Q: What does DFT (r2SCAN) give for an H atom (of a hydroxyl; nearest O at 0.967 and 2.72 Å; its O has In at 2.14 Å (which has 6 O), In at 2.17 Å (5 O)) at interstitial H (charge +1; as a hydroxyl; nearest metals In at 2.6 Å, In at 2.7 Å, Ga at 3.0 Å, Ga at 3.1 Å and Zn at 3.1 Å) in amorphous InGaZnO4 of low density (5.24 g/cm³) (remark: such values missed their lab check, which had only other elements; a learned potential made the glass)?
A: The ²H quadrupole coupling C_Q (eQV_zz/h) is 0.304 MHz and the electric field gradient asymmetry parameter is 0.01.